Calculations on V_Ge near the interface of a pseudomorphic Si0.75Ge0.25 epilayer on Si(001) (at a depth of 7.6 Å in the Si0.75Ge0.25 from interface 1, with 2 Ge + 2 Si as nearest neighbors) with TASK (remark: one site in one model; shallow levels aren't counted; a nearby site is lower; a lower state of another sort isn't counted) yield a stable charge with the Fermi level at the VBM of Si0.75Ge0.25 of 0.00 e and a stable charge with the Fermi level at the CBM of Si0.75Ge0.25 of -2 e. With r²SCAN, we obtain for interstitial H near the interface of HfO2/SiO2 on Si0.75Ge0.25(001) strained to Si (0.5 Å into the Si0.75Ge0.25 from interface 4, the lower (001) face of Si0.75Ge0.25 against SiO2, bonded to 1 Si at charge +1, bonded to 1 Si at charge -1) (remark: one site in one model; shallow levels aren't counted) a stable charge with the Fermi level at the VBM of Si0.75Ge0.25 of 1 e and a stable charge with the Fermi level at the CBM of Si0.75Ge0.25 of -1 e. Calculations on interstitial hydrogen near the interface of SiO2 with Si0.75Ge0.25(001) pseudomorphically strained to Si (5.4 Å from interface 1 in a-SiO2, bonded to 1 O for q = +1 and to 1 Si for q = -1) with r²SCAN (remark: one site in one model; shallow levels aren't counted; its depth differs with its charge) yield a stable charge with the Fermi level at the VBM of Si0.75Ge0.25 of 1 e and a stable charge with the Fermi level at the CBM of Si0.75Ge0.25 of -1 e.